Relaxed structures from a DFT study of Me-amd adsorbed on Ru(10-15) precovered with 17.7 Si per nm²

They can include metastable forms and reference structures, such as a clean host or a free molecule. Learned potentials proposed many of the starting structures, and made any amorphous part.

A slab (C4H9N2Ru80Si24), relaxed in rev-vdW-DF2 with the first 40 atoms held:
119
Lattice="12.5651 0 0 -1.1695 10.7792 0 0 0 27.5" pbc="T T F"
Ru 6.883 0.747 6
Ru 6.591 3.442 6
Ru 6.299 6.136 6
Ru 6.006 8.831 6
Ru 0.308 0.034 6.134
Ru 0.016 2.728 6.134
Ru -0.276 5.423 6.134
Ru -0.569 8.118 6.134
Ru 4.544 1.856 6.803
Ru 4.252 4.551 6.803
Ru 3.96 7.246 6.803
Ru 3.667 9.941 6.803
Ru 10.535 1.143 6.937
Ru 10.242 3.838 6.937
Ru 9.95 6.533 6.937
Ru 9.657 9.227 6.937
Ru 2.498 0.271 7.607
Ru 2.205 2.966 7.607
Ru 1.913 5.661 7.607
Ru 1.621 8.355 7.607
Ru 8.196 2.252 7.741
Ru 7.903 4.947 7.741
Ru 7.611 7.642 7.741
Ru 7.318 10.337 7.741
Ru 0.159 1.381 8.41
Ru -0.134 4.075 8.41
Ru -0.426 6.77 8.41
Ru -0.718 9.465 8.41
Ru 6.149 0.667 8.544
Ru 5.857 3.362 8.544
Ru 5.564 6.057 8.544
Ru 5.272 8.752 8.544
Ru 10.385 2.49 9.214
Ru 10.092 5.185 9.214
Ru 9.8 7.88 9.214
Ru 9.508 10.574 9.214
Ru 3.81 1.777 9.348
Ru 3.518 4.471 9.348
Ru 3.225 7.166 9.348
Ru 2.933 9.861 9.348
Ru 8.291 0.892 9.966
Ru 7.997 3.59 9.972
Ru 7.701 6.302 9.996
Ru 7.399 8.967 9.983
Ru 0.874 8.296 10.149
Ru 1.746 0.19 10.169
Ru 1.445 2.892 10.153
Ru 1.175 5.578 10.156
Ru 5.984 2.008 10.822
Ru 5.707 4.714 10.851
Ru 5.433 7.414 10.887
Ru 5.153 10.084 10.868
Ru 11.953 1.289 10.971
Ru 11.66 3.981 10.978
Ru 11.357 6.693 10.958
Ru 11.08 9.365 10.972
Ru 3.908 0.421 11.543
Ru 3.618 3.134 11.53
Ru 3.074 8.522 11.543
Ru 9.614 2.41 11.604
Ru 9.313 5.084 11.617
Ru 3.352 5.826 11.56
Ru 9.024 7.803 11.65
Ru 8.722 10.462 11.616
Ru 1.269 4.228 12.449
Ru 0.976 6.932 12.422
Ru 1.573 1.541 12.486
Ru 0.705 9.589 12.51
Ru 7.311 3.487 12.604
Ru 7.607 0.836 12.677
Ru 7.09 6.178 12.824
Ru 6.804 8.929 13.134
Ru 5.16 1.968 13.345
Ru 11.471 5.289 13.35
Ru 10.95 10.715 13.366
Si 9.954 1.114 13.498
Ru 4.938 4.623 13.53
Ru 4.594 7.343 13.506
Ru 4.381 10.083 13.459
Si 9.639 3.671 13.602
Si 9.401 6.483 13.574
Si 9.145 9.155 13.621
Ru 11.845 2.622 13.697
Ru 11.254 8.002 13.781
Si 3.456 0.373 13.911
Si 3.048 3.163 13.895
Si 2.731 5.761 13.899
Si 2.542 8.507 13.897
Si 7.605 4.628 14.747
Si 0.568 6.297 14.801
Si 1.388 0.37 14.868
Si 6.664 0.993 14.925
Si 7.327 7.36 14.965
Si 7.524 10.588 15.087
Si 1.226 2.66 15.238
Si 0.603 8.674 15.184
Si 5.816 3.252 15.31
Si 5.346 6.053 15.349
Si 5.43 8.954 15.298
Si 11.081 1.05 15.619
Si 12.07 4.254 15.553
Si 9.87 5.124 15.706
Si 10.957 9.557 15.742
Si 9.592 7.513 15.893
H 4.872 1.216 16.788
N 4.829 3.314 16.872
N 4.498 5.654 16.936
H 4.011 7.693 17.01
C 4.469 2.002 17.44
C 4.297 4.415 17.428
H 3.377 1.873 17.481
H 2.719 6.629 17.608
C 3.809 6.784 17.59
H 2.359 4.116 18.272
H 4.909 1.861 18.439
C 3.398 4.255 18.622
H 4.189 6.952 18.609
H 3.669 3.382 19.221
H 3.417 5.137 19.269

A slab (C4H9N2Ru80Si24), relaxed in rev-vdW-DF2 with the first 40 atoms held:
119
Lattice="12.5651 0 0 -1.1695 10.7792 0 0 0 27.5" pbc="T T F"
Ru 6.883 0.747 6
Ru 6.591 3.442 6
Ru 6.299 6.136 6
Ru 6.006 8.831 6
Ru 0.308 0.034 6.134
Ru 0.016 2.728 6.134
Ru -0.276 5.423 6.134
Ru -0.569 8.118 6.134
Ru 4.544 1.856 6.803
Ru 4.252 4.551 6.803
Ru 3.96 7.246 6.803
Ru 3.667 9.941 6.803
Ru 10.535 1.143 6.937
Ru 10.242 3.838 6.937
Ru 9.95 6.533 6.937
Ru 9.657 9.227 6.937
Ru 2.498 0.271 7.607
Ru 2.205 2.966 7.607
Ru 1.913 5.661 7.607
Ru 1.621 8.355 7.607
Ru 8.196 2.252 7.741
Ru 7.903 4.947 7.741
Ru 7.611 7.642 7.741
Ru 7.318 10.337 7.741
Ru 0.159 1.381 8.41
Ru -0.134 4.075 8.41
Ru -0.426 6.77 8.41
Ru -0.718 9.465 8.41
Ru 6.149 0.667 8.544
Ru 5.857 3.362 8.544
Ru 5.564 6.057 8.544
Ru 5.272 8.752 8.544
Ru 10.385 2.49 9.214
Ru 10.092 5.185 9.214
Ru 9.8 7.88 9.214
Ru 9.508 10.574 9.214
Ru 3.81 1.777 9.348
Ru 3.518 4.471 9.348
Ru 3.225 7.166 9.348
Ru 2.933 9.861 9.348
Ru 8.309 0.905 9.945
Ru 7.995 3.604 9.987
Ru 7.706 6.284 10
Ru 7.417 8.994 9.989
Ru 1.166 5.559 10.142
Ru 1.74 0.182 10.151
Ru 1.467 2.886 10.175
Ru 0.875 8.28 10.159
Ru 5.993 2.034 10.817
Ru 5.406 7.391 10.845
Ru 5.106 10.073 10.828
Ru 5.728 4.707 10.879
Ru 11.964 1.302 10.977
Ru 11.669 4.015 10.984
Ru 11.364 6.687 10.964
Ru 11.076 9.391 10.991
Ru 3.358 5.803 11.536
Ru 3.91 0.407 11.553
Ru 9.605 2.404 11.635
Ru 3.649 3.122 11.553
Ru 9.328 5.091 11.632
Ru 9.018 7.829 11.619
Ru 3.045 8.511 11.559
Ru 8.745 10.506 11.64
Ru 0.98 6.913 12.419
Ru 7.579 0.809 12.49
Ru 1.585 1.524 12.488
Ru 1.289 4.24 12.518
Ru 0.694 9.625 12.47
Ru 6.733 8.912 12.607
Ru 7.093 6.261 12.81
Ru 7.369 3.487 12.877
Ru 5.264 1.877 13.323
Ru 11.767 2.648 13.345
Ru 4.591 7.313 13.434
Ru 11.097 8.088 13.38
Ru 4.418 10.038 13.529
Si 9.789 1.079 13.64
Si 9.648 3.784 13.627
Ru 4.99 4.584 13.579
Si 9.396 6.443 13.555
Ru 11 10.777 13.631
Ru 11.556 5.365 13.665
Si 8.982 9.371 13.698
Si 3.438 0.282 13.939
Si 3.247 3.034 13.927
Si 2.854 5.705 13.888
Si 2.46 8.466 13.912
Si 7.054 0.718 14.795
Si 1.179 2.711 14.773
Si 0.444 7.506 14.768
Si 7.361 7.808 14.755
Si 7.556 4.961 14.877
Si 1.463 0.419 15.173
Si 6.233 3.042 15.181
Si 0.957 5.204 15.153
Si 5.292 8.738 15.246
Si 5.466 6.115 15.302
Si 11.335 1.334 15.583
Si 11.521 9.242 15.552
Si 11.616 3.777 15.678
Si 9.634 7.763 15.714
Si 9.247 0.052 15.792
Si 9.78 5.343 15.815
N 4.604 6.237 16.925
N 4.437 8.566 16.867
H 4.441 10.655 17.022
H 5.025 4.213 17.242
H 2.829 9.935 17.205
H 3.302 4.618 17.421
C 4.1 7.384 17.406
C 3.897 9.803 17.451
C 4.328 4.972 17.623
H 2.346 8.111 18.396
C 3.127 7.355 18.549
H 4.035 9.821 18.54
H 2.642 6.379 18.634
H 4.488 5.071 18.705
H 3.629 7.578 19.504

A slab (C4H9N2Ru80Si24), relaxed in rev-vdW-DF2 with the first 40 atoms held:
119
Lattice="12.5651 0 0 -1.1695 10.7792 0 0 0 27.5" pbc="T T F"
Ru 6.883 0.747 6
Ru 6.591 3.442 6
Ru 6.299 6.136 6
Ru 6.006 8.831 6
Ru 0.308 0.034 6.134
Ru 0.016 2.728 6.134
Ru -0.276 5.423 6.134
Ru -0.569 8.118 6.134
Ru 4.544 1.856 6.803
Ru 4.252 4.551 6.803
Ru 3.96 7.246 6.803
Ru 3.667 9.941 6.803
Ru 10.535 1.143 6.937
Ru 10.242 3.838 6.937
Ru 9.95 6.533 6.937
Ru 9.657 9.227 6.937
Ru 2.498 0.271 7.607
Ru 2.205 2.966 7.607
Ru 1.913 5.661 7.607
Ru 1.621 8.355 7.607
Ru 8.196 2.252 7.741
Ru 7.903 4.947 7.741
Ru 7.611 7.642 7.741
Ru 7.318 10.337 7.741
Ru 0.159 1.381 8.41
Ru -0.134 4.075 8.41
Ru -0.426 6.77 8.41
Ru -0.718 9.465 8.41
Ru 6.149 0.667 8.544
Ru 5.857 3.362 8.544
Ru 5.564 6.057 8.544
Ru 5.272 8.752 8.544
Ru 10.385 2.49 9.214
Ru 10.092 5.185 9.214
Ru 9.8 7.88 9.214
Ru 9.508 10.574 9.214
Ru 3.81 1.777 9.348
Ru 3.518 4.471 9.348
Ru 3.225 7.166 9.348
Ru 2.933 9.861 9.348
Ru 8.29 0.892 9.965
Ru 7.997 3.59 9.972
Ru 7.7 6.302 9.996
Ru 7.399 8.967 9.983
Ru 1.745 0.189 10.169
Ru 1.445 2.892 10.153
Ru 1.175 5.578 10.156
Ru 0.874 8.296 10.15
Ru 5.983 2.007 10.822
Ru 5.707 4.714 10.851
Ru 5.433 7.414 10.886
Ru 5.154 10.084 10.866
Ru 11.954 1.289 10.971
Ru 11.66 3.981 10.979
Ru 11.358 6.693 10.957
Ru 11.08 9.365 10.971
Ru 3.906 0.421 11.543
Ru 3.619 3.134 11.53
Ru 3.074 8.521 11.543
Ru 9.615 2.41 11.603
Ru 9.313 5.084 11.617
Ru 3.352 5.825 11.56
Ru 9.025 7.803 11.649
Ru 8.722 10.463 11.616
Ru 1.27 4.229 12.449
Ru 0.976 6.931 12.424
Ru 1.574 1.541 12.486
Ru 0.705 9.589 12.511
Ru 7.312 3.487 12.602
Ru 7.606 0.836 12.676
Ru 7.093 6.18 12.825
Ru 6.807 8.931 13.138
Ru 5.16 1.967 13.345
Ru 11.471 5.288 13.353
Ru 10.952 10.715 13.366
Si 9.952 1.113 13.498
Ru 4.943 4.624 13.539
Ru 4.595 7.342 13.503
Ru 4.38 10.082 13.456
Si 9.639 3.671 13.6
Si 9.402 6.482 13.574
Si 9.149 9.156 13.617
Ru 11.843 2.621 13.691
Ru 11.251 8.001 13.788
Si 3.458 0.372 13.913
Si 3.052 3.167 13.895
Si 2.735 5.758 13.901
Si 2.544 8.506 13.897
Si 7.61 4.624 14.744
Si 0.574 6.291 14.803
Si 1.391 0.364 14.868
Si 6.658 0.987 14.925
Si 7.343 7.371 14.966
Si 7.521 10.588 15.085
Si 1.225 2.655 15.225
Si 0.606 8.668 15.185
Si 5.825 3.246 15.311
Si 5.374 6.061 15.346
Si 5.417 8.945 15.295
Si 11.079 1.049 15.619
Si 12.073 4.249 15.553
Si 9.875 5.119 15.706
Si 10.961 9.559 15.746
Si 9.605 7.508 15.897
N 4.824 3.315 16.866
N 4.537 5.656 16.935
H 5.248 1.282 17.123
H 3.508 1.655 17.161
C 4.232 4.414 17.36
H 2.905 6.976 17.358
H 4.532 7.699 17.395
C 4.505 2.012 17.471
C 3.953 6.803 17.657
H 2.671 3.296 18.334
H 2.423 5.047 18.332
C 3.18 4.26 18.425
H 4.565 2.057 18.567
H 4.017 6.661 18.744
H 3.618 4.325 19.434

A slab (C4H9N2Ru80Si24), relaxed in rev-vdW-DF2 with the first 40 atoms held:
119
Lattice="12.5651 0 0 -1.1695 10.7792 0 0 0 27.5" pbc="T T F"
Ru 6.883 0.747 6
Ru 6.591 3.442 6
Ru 6.299 6.136 6
Ru 6.006 8.831 6
Ru 0.308 0.034 6.134
Ru 0.016 2.728 6.134
Ru -0.276 5.423 6.134
Ru -0.569 8.118 6.134
Ru 4.544 1.856 6.803
Ru 4.252 4.551 6.803
Ru 3.96 7.246 6.803
Ru 3.667 9.941 6.803
Ru 10.535 1.143 6.937
Ru 10.242 3.838 6.937
Ru 9.95 6.533 6.937
Ru 9.657 9.227 6.937
Ru 2.498 0.271 7.607
Ru 2.205 2.966 7.607
Ru 1.913 5.661 7.607
Ru 1.621 8.355 7.607
Ru 8.196 2.252 7.741
Ru 7.903 4.947 7.741
Ru 7.611 7.642 7.741
Ru 7.318 10.337 7.741
Ru 0.159 1.381 8.41
Ru -0.134 4.075 8.41
Ru -0.426 6.77 8.41
Ru -0.718 9.465 8.41
Ru 6.149 0.667 8.544
Ru 5.857 3.362 8.544
Ru 5.564 6.057 8.544
Ru 5.272 8.752 8.544
Ru 10.385 2.49 9.214
Ru 10.092 5.185 9.214
Ru 9.8 7.88 9.214
Ru 9.508 10.574 9.214
Ru 3.81 1.777 9.348
Ru 3.518 4.471 9.348
Ru 3.225 7.166 9.348
Ru 2.933 9.861 9.348
Ru 8.282 0.899 9.97
Ru 7.989 3.603 9.958
Ru 7.696 6.296 9.989
Ru 7.405 8.963 9.995
Ru 1.742 0.189 10.15
Ru 1.44 2.898 10.142
Ru 0.876 8.291 10.144
Ru 1.173 5.579 10.15
Ru 5.973 2.018 10.831
Ru 5.729 4.732 10.867
Ru 5.442 7.405 10.888
Ru 5.138 10.092 10.865
Ru 11.954 1.296 10.951
Ru 11.649 3.992 10.967
Ru 11.367 6.69 10.955
Ru 11.069 9.376 10.992
Ru 3.908 0.41 11.54
Ru 3.083 8.505 11.535
Ru 9.589 2.421 11.591
Ru 3.6 3.111 11.556
Ru 9.312 5.086 11.633
Ru 3.352 5.81 11.557
Ru 9.03 7.795 11.65
Ru 8.726 10.488 11.613
Ru 1.589 1.536 12.424
Ru 1.284 4.215 12.444
Ru 1.003 6.931 12.415
Ru 0.706 9.587 12.479
Ru 7.586 0.855 12.605
Ru 7.301 3.502 12.649
Ru 6.825 8.984 12.918
Ru 7.125 6.186 13.133
Ru 5.125 1.912 13.374
Ru 4.926 4.566 13.417
Ru 11.537 5.316 13.379
Ru 10.93 10.733 13.43
Si 10.018 1.18 13.488
Ru 4.621 7.274 13.512
Ru 4.373 10.042 13.497
Si 9.841 3.644 13.569
Si 9.479 6.504 13.576
Si 9.149 9.153 13.591
Ru 11.321 8.046 13.774
Si 3.357 0.319 13.905
Ru 12.051 2.634 13.906
Si 2.736 5.73 13.917
Si 2.569 8.456 13.873
Si 2.954 3.145 13.983
Si 1.253 0.87 14.792
Si 8.091 4.622 14.833
Si 0.594 6.461 14.82
Si 7.225 10.754 14.824
Si 6.302 3.194 14.955
Si 7.364 7.83 15.016
Si 0.66 8.88 15.108
Si 6.217 0.736 15.257
Si 5.759 5.879 15.262
Si 5.189 8.745 15.293
Si -0.341 4.376 15.542
Si 10.966 1.062 15.677
Si 10.132 5.466 15.793
Si 11.126 9.736 15.768
Si 1.498 2.896 15.921
Si 9.677 7.815 15.9
N 5.326 0.489 16.87
N 4.258 8.915 16.881
H 2.862 7.335 17.244
H 3.843 1.974 17.311
H 5.535 2.523 17.311
H 4.586 6.887 17.276
C 3.753 10.074 17.338
C 4.874 1.69 17.587
C 3.867 7.668 17.558
H 3.173 0.103 18.289
H 2.1 9.115 18.325
C 2.689 10.035 18.402
H 4.942 1.553 18.674
H 3.902 7.782 18.65
H 3.126 10.08 19.413

A slab (Ru80Si24), relaxed in rev-vdW-DF2 with the first 40 atoms held:
104
Lattice="12.5651 0 0 -1.1695 10.7792 0 0 0 27.5" pbc="T T F"
Ru 6.883 0.747 6
Ru 6.591 3.442 6
Ru 6.299 6.136 6
Ru 6.006 8.831 6
Ru 0.308 0.034 6.134
Ru 0.016 2.728 6.134
Ru -0.276 5.423 6.134
Ru -0.569 8.118 6.134
Ru 4.544 1.856 6.803
Ru 4.252 4.551 6.803
Ru 3.96 7.246 6.803
Ru 3.667 9.941 6.803
Ru 10.535 1.143 6.937
Ru 10.242 3.838 6.937
Ru 9.95 6.533 6.937
Ru 9.657 9.227 6.937
Ru 2.498 0.271 7.607
Ru 2.205 2.966 7.607
Ru 1.913 5.661 7.607
Ru 1.621 8.355 7.607
Ru 8.196 2.252 7.741
Ru 7.903 4.947 7.741
Ru 7.611 7.642 7.741
Ru 7.318 10.337 7.741
Ru 0.159 1.381 8.41
Ru -0.134 4.075 8.41
Ru -0.426 6.77 8.41
Ru -0.718 9.465 8.41
Ru 6.149 0.667 8.544
Ru 5.857 3.362 8.544
Ru 5.564 6.057 8.544
Ru 5.272 8.752 8.544
Ru 10.385 2.49 9.214
Ru 10.092 5.185 9.214
Ru 9.8 7.88 9.214
Ru 9.508 10.574 9.214
Ru 3.81 1.777 9.348
Ru 3.518 4.471 9.348
Ru 3.225 7.166 9.348
Ru 2.933 9.861 9.348
Ru 8.301 0.903 9.953
Ru 7.997 3.607 9.987
Ru 7.702 6.279 9.99
Ru 7.421 8.99 9.982
Ru 1.747 0.18 10.148
Ru 1.168 5.558 10.145
Ru 1.467 2.888 10.171
Ru 0.876 8.281 10.155
Ru 5.998 2.025 10.834
Ru 5.412 7.382 10.832
Ru 5.093 10.078 10.838
Ru 5.732 4.715 10.882
Ru 11.967 1.297 10.977
Ru 11.661 4.016 10.984
Ru 11.365 6.683 10.962
Ru 11.077 9.393 10.992
Ru 3.36 5.812 11.539
Ru 3.914 0.407 11.558
Ru 9.601 2.4 11.637
Ru 3.637 3.123 11.558
Ru 9.324 5.104 11.636
Ru 9.013 7.816 11.624
Ru 3.043 8.513 11.563
Ru 8.74 10.506 11.629
Ru 0.983 6.915 12.414
Ru 7.568 0.791 12.528
Ru 1.587 1.526 12.467
Ru 1.281 4.243 12.523
Ru 0.704 9.631 12.472
Ru 6.729 8.9 12.573
Ru 7.341 3.501 12.783
Ru 7.086 6.234 12.99
Ru 5.252 1.872 13.345
Ru 11.777 2.651 13.335
Ru 11.129 8.085 13.342
Ru 4.641 7.328 13.375
Ru 4.968 4.601 13.515
Si 9.782 1.07 13.63
Si 9.668 3.782 13.591
Si 9.401 6.475 13.587
Ru 4.453 9.99 13.595
Ru 10.965 10.777 13.612
Ru 11.548 5.37 13.666
Si 8.995 9.335 13.657
Si 3.48 0.251 13.947
Si 3.229 3.048 13.929
Si 2.863 5.736 13.893
Si 2.478 8.434 13.919
Si 6.969 0.775 14.848
Si 1.177 2.64 14.78
Si 0.438 7.479 14.766
Si 7.299 7.988 14.78
Si 7.795 4.821 14.908
Si 1.479 0.354 15.119
Si 6.191 3.162 15.132
Si 0.97 5.183 15.131
Si 5.626 6.12 15.307
Si 11.515 9.228 15.52
Si 11.274 1.324 15.582
Si 5.127 8.648 15.566
Si 11.671 3.752 15.683
Si 9.582 7.837 15.732
Si 9.145 0.112 15.783
Si 9.934 5.438 15.835
